DFT results

DFT-HSE06 predicts that a two-dimensional crystal of InS has an electron affinity of 4.28 eV.
rev-vdW-DF2 gives a sheet of Bi2Se3 an electron affinity of 5.25 eV.
WC predicts that a two-dimensional crystal of BiSbSeTe2 (remark: doubtful) has an electron affinity of 4.63 eV.
DFT-PBEsol gives a two-dimensional crystal of Nb2MoS6 an electron affinity of 5.88 eV.
HSE06@PBE predicts that a two-dimensional crystal of GeSe (+0.8% uniaxial strain in its plane, at right angles to a shortest lattice vector) (remark: doubtful) has an electron affinity of 3.58 eV.
PBE+D3 predicts that a two-dimensional crystal of GeS has an electron affinity of 3.34 eV.
HSE06@PBE predicts that a two-dimensional crystal of SnSe (-0.75% biaxial strain in its plane) has an electron affinity of 3.26 eV.
HSE06@PBE predicts that a two-dimensional crystal of Bi2Sb2Te3Se3 (-1.6% biaxial strain in its plane) has an electron affinity of 4.52 eV.
PBEsol+D3 gives a two-dimensional crystal of Bi2InSbSe6 (remark: doubtful) an electron affinity of 4.80 eV.
DFT-r2SCAN predicts that a two-dimensional crystal of MoTe2 has an electron affinity of 3.93 eV.
DFT-PBEsol gives a two-dimensional crystal of CrSiTe3 an electron affinity of 4.57 eV.
DFT-PBE gives a two-dimensional crystal of HfTiS2Se2 (+1.5% uniaxial strain along a shortest lattice vector, other dimensions held) (remark: doubtful) an electron affinity of 5.51 eV.